With r²SCAN, we obtain for Cu diffusion along the Σ3 (112)[1-10] symmetric tilt grain boundary in fcc Ir (remark: this method missed its lab check) a migration energy of the Cu–vacancy pair on Ir sites along [1-10] of 1.71 eV, a migration energy of the Cu–vacancy pair on Ir sites along [11-1] of 1.74 eV and an E<sub>m</sub> of the Cu interstitial/interstitialcy along [1-10] of 1.25 eV.